{"compound": "clean (101)-oriented anatase-type TiO2 surface", "system": "O atom (bonded to H and C, and to Ti of the surface) of intact adsorbed MeOH, 0.86 nm⁻² coverage", "method": "r²SCAN on r²SCAN+rVV10 geometries", "Bader charge on O in the ground state [e]": -1.22, "final-state Bader charge of O, including the core-hole charge [e]": -0.76, "adsorbate Bader electron gain in the core-hole state (overstates charge transfer)": 0.15}
{"compound": "amorphous SiO2 surface at a coverage of 4.1 OH per nm²", "system": "surface O atom (bonded to Si, and to Hf of the adsorbate; 0.4 Å below the adsorbate-free surface's top heavy atom) beside the adsorbed product of the step O-H* + Hf(NEtMe)4 → O-Hf(NEtMe)3* + HNEtMe, 0.69 nm⁻² coverage", "method": "r²SCAN on r²SCAN+rVV10 geometries", "remark": "one small patch, and a learned potential made the glass; the surface is metastable, as it has a lower form; the product may have lower forms", "Bader charge on O in the ground state [e]": -1.49, "final-state Bader charge of O, including the core-hole charge [e]": -0.84}
{"compound": "amorphous Al2O3 with 7.2 OH per nm²", "system": "surface O atom (bonded to H and Al, and to B of the adsorbate; 0.6 Å below the adsorbate-free surface's top heavy atom) beside intact adsorbed BMe3, coverage 0.90 per nm²", "method": "r²SCAN on r²SCAN+rVV10 geometries", "remark": "one small patch, and a learned potential made the glass; the surface is metastable, as it has a lower form", "Bader charge on O in the ground state [e]": -1.47, "final-state Bader charge of O, including the core-hole charge [e]": -0.90}
{"compound": "monoclinic HfO2(-111) hydroxylated to 2.3 bridged and 2.3 terminal OH groups/nm²", "system": "O atom (bonded to C, and to Hf of the surface; accepting an H bond from O) of intact adsorbed acetylacetone (enol), 0.76 nm⁻² coverage", "method": "r²SCAN on r²SCAN+rVV10 geometries", "remark": "at best metastable, as a reacted form is lower; a bond of the surface opens", "Bader charge on O in the ground state [e]": -1.27, "final-state Bader charge of O, including the core-hole charge [e]": -0.75, "adsorbate Bader electron gain in the core-hole state (overstates charge transfer)": 0.25}
{"compound": "m-zirconia", "system": "complex formed by a vacancy on the Zr sublattice and the H interstitial, in the q = -3 charge state", "method": "DFT-r2SCAN", "Q_O (Bader, single atom at r = 3.8 Å from the defect centre) [e]": -1.36, "Q_Zr (Bader, single atom at r = 4.0 Å from the defect centre) [e]": 2.65}
{"compound": "zircon-type hafnium silicate", "system": "vacancy on the Hf sublattice, in the q = -4 charge state", "method": "DFT-r2SCAN", "O Bader charge (mean of 4 atoms, 2.2 Å from defect centre) [e]": -1.44, "O Bader charge (mean of 4 atoms, 2.5 Å from defect centre) [e]": -1.45, "Si Bader charge (mean of 2 atoms, 3.0 Å from defect centre) [e]": 3.19, "Hf Bader charge (mean of 4 atoms, 3.5 Å from defect centre) [e]": 2.71, "Si Bader charge (mean of 2 atoms, 3.6 Å from defect centre) [e]": 3.17}
{"compound": "InGaZnO4 (IGZO)", "space_group": "P2/m, #10", "system": "complex formed by a vacancy on the O sublattice and a vacancy on the Zn sublattice, Ga and Zn ordered in rows, charge 0, on the O site with 2 Ga at 1.88 to 2.15 Å and 2 Zn at 1.97 Å, atom: O with 2 Ga at 1.88 to 1.95 Å and 2 Zn at 2.12 to 2.15 Å, 2.3 Å from the defect", "method": "DFT-r2SCAN", "ground-state Bader charge of O [e]": -1.29, "shift in the QTAIM atomic charge of O from its value in the defect-free crystal [e]": 0.01}
{"compound": "bixbyite indium oxide", "system": "complex formed by In-site Hf and the O self-interstitial, charge state +1, at the In site coordinated by 6 O at 2.13–2.23 Å", "method": "DFT-r2SCAN", "Q_O (Bader, single atom at r = 1.0 Å from the defect centre) [e]": -0.68, "Q_O (Bader, single atom at r = 1.5 Å from the defect centre) [e]": -0.73, "Q_O (Bader, single atom at r = 2.1 Å from the defect centre) [e]": -1.31, "Q_O (Bader, single atom at r = 2.2 Å from the defect centre) [e]": -1.30, "Q_O (Bader, single atom at r = 2.3 Å from the defect centre) [e]": -1.31, "Q_O (Bader, single atom at r = 2.8 Å from the defect centre) [e]": -1.31}
{"compound": "Ru(0001) slab with an ordered (2×2) overlayer of O adatoms in threefold hcp positions (¼ monolayer)", "system": "O atom (bonded to O, and to Ru of the surface) of intact adsorbed O3, 0.99 nm⁻² coverage", "method": "r²SCAN on r²SCAN+rVV10 geometries", "remark": "at best metastable, as a reacted form is lower", "Bader charge on O in the ground state [e]": -0.40, "final-state Bader charge of O, including the core-hole charge [e]": -0.29, "adsorbate Bader electron gain in the core-hole state (overstates charge transfer)": 0.77}
{"compound": "tetragonal SrTiO3", "space_group": "I4/mcm", "system": "Mg on Ti's site, charge -2", "method": "DFT-r2SCAN", "O Bader charge (mean of 6 atoms, 2.0 Å from defect centre) [e]": -1.33, "Sr Bader charge (mean of 3 atoms, 3.3 Å from defect centre) [e]": 1.62, "Sr Bader charge (mean of 5 atoms, 3.4 Å from defect centre) [e]": 1.62, "Q_Ti (Bader, single atom at r = 3.8 Å from the defect centre) [e]": 2.27, "Ti Bader charge (mean of 2 atoms, 3.9 Å from defect centre) [e]": 2.27}
{"compound": "beta-gallium oxide", "system": "complex formed by Ga-site Ge and a vacancy on the Ga sublattice, charge -2, on the Ga site with 4 O at 1.84 to 1.87 Å, atom: O with 2 Ga at 1.84 to 1.93 Å and 1 Ge at 1.94 Å, 1.8 Å from the defect", "method": "DFT-r2SCAN", "ground-state Bader charge of O [e]": -1.29, "shift in the QTAIM atomic charge of O from its value in the defect-free crystal [e]": 0.01}
{"compound": "Ti5Si3 (pentatitanium trisilicide)", "space_group": "P63/mcm, #193", "system": "O_i migration, top of the minimum-energy path for diffusion along [001], 3 Ti in the first coordination shell of O", "method": "DFT-r2SCAN", "O Bader charge [e]": -1.31, "Bader atomic volume of oxygen [Å3]": 12.1}
{"compound": "MgO", "space_group": "Fm-3m", "system": "B on Mg's site, charge +1", "method": "DFT-r2SCAN", "O Bader charge (mean of 3 atoms, 1.4 Å from defect centre) [e]": -1.67, "Mg Bader charge (mean of 3 atoms, 2.4 Å from defect centre) [e]": 1.66, "Q_O (Bader, single atom at r = 2.7 Å from the defect centre) [e]": -1.66, "O Bader charge (mean of 3 atoms, 2.9 Å from defect centre) [e]": -1.64, "Mg Bader charge (mean of 5 atoms, 3.1 Å from defect centre) [e]": 1.67, "Mg Bader charge (mean of 2 atoms, 3.9 Å from defect centre) [e]": 1.67}
{"compound": "Mo(110) with one threefold-site O atom per two top-layer Mo atoms (2×1 periodicity)", "system": "surface O atom (bonded to 3 Mo, and to Ti of the adsorbate; 0.2 Å above the adsorbate-free surface's top heavy atom; one of 2 alike) beside the adsorbed product of the step TiCl4 → TiCl3* + Cl*, 0.89 nm⁻² coverage", "method": "r²SCAN on r²SCAN+rVV10 geometries", "remark": "the product may have lower forms", "Bader charge on O in the ground state [e]": -1.16, "final-state Bader charge of O, including the core-hole charge [e]": -0.79, "range (max − min) of O 1s shifts over like atoms in the initial-state approximation [eV]": 0.07}
{"compound": "gaseous tetraethoxozirconium (Zr(OEt)4)", "system": "O atom (bonded to C and Zr; one of 4 alike), single molecule in vacuum", "method": "r²SCAN on r²SCAN+rVV10 geometries", "Bader charge on O in the ground state [e]": -1.26, "final-state Bader charge of O, including the core-hole charge [e]": -0.72}
{"compound": "additional O atom in a-Ti37Al27C36", "system": "single-cell value, site of lowest energy, neighbors Al (1.75 Å), Al (1.77 Å), Al (1.83 Å)", "method": "DFT-r2SCAN", "remark": "a learned potential made the glass", "net Bader charge of the oxygen atom [e]": -1.75, "approximate partial volume of O [Å3]": 5.1, "maximum atomic displacement in the host (occurring for Al) [angstrom]": 0.56}